HSE predicts that an O vacancy with 2 neighboring O replaced by 2 N, near the a-HfO2/a-In2O3 interface (a-In2O3 side of interface 1, d = 0.6 Å) (remark: one site in one model; shallow levels aren't counted; the defect moves or rebonds away from this site; includes a wider rearrangement of the stack; a more oxidized form may be more stable) has a thermodynamically stable charge state with EF at the valence band maximum of amorphous In2O3 of 6 e.